{"formula": "amorphous mixed oxide of indium, gallium and zinc in the atomic proportions 3:1:2", "case": "Ga atom (bonded to 5 O; to 4 O without the defect; 3.12 Å from the defect) at an O vacancy holding two H (charge +2; as one H on metal and a hydroxyl; the missing O was bonded to 2 In, 1 Ga and 1 Zn; nearest metals In at 2.0 Å, In at 2.2 Å, Ga at 2.2 Å, Zn at 2.9 Å and Ga at 3.4 Å)", "xc": "r²SCAN", "remark": "not checked against measurements; a learned potential made the glass; without the cell's charged background, about 0.2 eV higher per unit of positive charge; with the core hole its sign may differ", "ΔEB(Ga 1s, initial state) with respect to the pristine-film Ga average [eV]": 0.41, "Ga 1s binding energy shift in the initial-state approximation, relative to the same atom without the defect [eV]": 0.05}
{"formula": "amorphous InGaZnO4 of low density (5.24 g/cm³)", "case": "Ga atom (bonded to 4 O; 3.27 Å from the defect) at interstitial H (charge +1; as a hydroxyl; nearest metals Ga at 2.4 Å, Zn at 2.4 Å, In at 3.1 Å, Ga at 3.3 Å and Ga at 3.3 Å)", "xc": "r²SCAN", "remark": "not checked against measurements; a learned potential made the glass; without the cell's charged background, about 0.2 eV higher per unit of positive charge; with the core hole its sign may differ", "ΔEB(Ga 1s, initial state) with respect to the pristine-film Ga average [eV]": 0.25, "Ga 1s binding energy shift in the initial-state approximation, relative to the same atom without the defect [eV]": 0.06}